Calculated properties

When the nitrogen–vacancy pair moving on the oxygen sublattice in SnO (tin(II) oxide) (tetragonal, +1 charge state) is calculated with HSE06 (remark: this method missed its lab check), the energy barrier for diffusion within the (0 0 1) plane is 1.20 eV.
We ran RPA+ on HSE06's orbitals on chromium interstitial migration in GaP (gallium monophosphide) (+1 charge state, unpaired electrons: 5) and found that its migration barrier in all three dimensions is 0.75 eV.
We ran RPA+ on HSE06's orbitals on ruthenium interstitial migration in AlN (aluminium nitride) (+2 charge state) (remark: this method missed its lab check) and found that its energy barrier for diffusion within the (0 0 1) plane is 3.47 eV.
When scandium interstitial migration in tetragonal Au1 Ru1 Sc2 (space group P4/mmm) (path: the easiest) is calculated with r2SCAN on a learned potential's paths, the Em is 0.28 eV.
We ran r²SCAN on vanadium interstitial migration in BAs (boron monoarsenide) (zinc-blende, neutral, unpaired electrons: 1) (remark: If the spin changes on the way, to 3 unpaired electrons, the barrier in r2SCAN could be as low as 2.75 eV; If the spin changes on the way, to 3 unpaired electrons, the barrier in HSE06 could be as low as 2.60 eV; this method missed its lab check) and found that its migration barrier in all three dimensions is 3.06 eV.
When Zr migration by the interstitial mechanism in LiTaO3 (space group R3c) (rhombohedral, charge +4) is calculated with HSE06 (remark: The r2SCAN search in the smaller supercell gave a path whose top lies 0.2 eV above this path's highest saddle in that same cell; In r2SCAN the search met a form with two or more host atoms on other elements' sites, 1.7 eV under the path's top), the energy barrier for three-dimensional migration is 4.24 eV.
We ran r²SCAN on Al migration by the vacancy mechanism in Ga2O3 (space group C2/m) (β-phase, on Ga's site, paired with a vacancy of Ga, charge -3) (remark: r2SCAN's barrier changed by -0.31 eV from the smaller supercell to the larger, so it may not be converged in the cell's size) and found that its migration barrier along [0 1 0] is 2.20 eV, its highest saddle-point energy for solute jumps is 2.20 eV, its activation barrier for migration along the (0 0 1) plane (upper bound) is 2.75 eV and its upper-bound estimate of the three-dimensional migration energy barrier is 2.77 eV.
When lithium interstitial migration in HfO2 (hafnium(IV) oxide) (polar orthorhombic, +1 charge state) is calculated with r²SCAN (remark: this method missed its lab check), the migration barrier along [0 0 1] is 1.15 eV.
When palladium interstitial migration in As2 Ga1 In1 (ordered zinc-blende, neutral) is calculated with r²SCAN, the energy barrier for diffusion within the (0 0 1) plane is 0.20 eV.
We ran HSE06 on H migration by the interstitial mechanism in CdTe (space group F-43m) (zinc-blende, charge -1) and found that its energy barrier for three-dimensional migration is 0.78 eV.
When Si migration by the interstitial mechanism in Al2O3 (space group R-3c) (corundum, charge 0) is calculated with HSE06, the migration energy barrier Em parallel to the (0 0 1) plane is 2.21 eV.
When germanium interstitial migration in AlAs (aluminium arsenide) (neutral) is calculated with RPA+ on r2SCAN's orbitals (remark: r2SCAN's gap at that k-point is only 0.28 eV in one structure, and the RPA is unsure at small gaps), the migration barrier in all three dimensions is 0.60 eV.
When V_{Cl} migration in cotunnite (plumbous chloride) (ion charge: -1, path: the easiest) is calculated with HSE06 on a learned potential's paths, the Em is 0.23 eV.
We ran RPA+ on r2SCAN's orbitals on V_{Sr} migration in SrO (strontium monoxide) (rock-salt, -2 charge state) (remark: not checked against measurements) and found that its migration energy for a nearest-neighbour jump of 3.65 Å is 1.94 eV.
When the sulfur–vacancy pair moving on the oxygen sublattice in SrTiO3 (strontium titanium trioxide) (tetragonal, +2 charge state) is calculated with HSE06 (remark: this method missed its lab check), the migration barrier in all three dimensions is 0.87 eV.
We ran HSE06 on carbon interstitial migration in TiO2 (titanium(IV) oxide) (rutile, +4 charge state) (remark: this method missed its lab check) and found that its migration barrier along [0 0 1] is 0.85 eV.
We ran HSE06 on Sn migration by the interstitial mechanism in ZnTe (space group F-43m) (zinc-blende, charge 0) and found that its energy barrier for three-dimensional migration is 0.42 eV.
We ran HSE06 on chlorine interstitial migration in ZnSe (zinc monoselenide) (+1 charge state) and found that its energy barrier for three-dimensional migration is 0.64 eV.
When boron interstitial migration in SiO2 (silicon(IV) oxide) (α-quartz, -1 charge state) is calculated with RPA+ on r2SCAN's orbitals (remark: The r2SCAN search in the smaller supercell gave a path whose top lies 0.4 eV above this path's highest saddle in that same cell; this method missed its lab check), the migration barrier in all three dimensions is 2.49 eV.
When the beryllium–vacancy pair moving on the gallium sublattice in GaN (gallium mononitride) (-4 charge state) is calculated with HSE06 (remark: The guest and the vacancy have formal charges of one sign, so they may repel, and be kept together only by the definition), the migration energy barrier Em parallel to the (0 0 1) plane is 2.02 eV and the highest saddle-point energy for solute jumps is 2.02 eV.
When N migration by the interstitial mechanism in ZnS (zinc-blende, charge -1) is calculated with HSE06 (remark: this method missed its lab check), the migration barrier in all three dimensions is 1.66 eV.
When V_{O} migration in tetragonal Ca2MnO4 (dicalcium manganate) (space group I41/acd) (ion charge: -2, path: the easiest) is calculated with HSE06 on a learned potential's paths, the Em is 0.87 eV.
We ran HSE06 on carbon interstitial migration in orthorhombic Si2N2O (disilicon dinitride oxide) (space group Cmc21) (orthorhombic, -2 charge state) and found that its migration barrier along [0 0 1] is 2.35 eV.
We ran r²SCAN on the fluorine–vacancy pair moving on the nitrogen sublattice in cubic ZrN (zirconium(III) nitride) (space group Fm-3m) (rock-salt) and found that its energy barrier for three-dimensional migration is 2.50 eV and its highest saddle-point energy for solute jumps is 1.01 eV.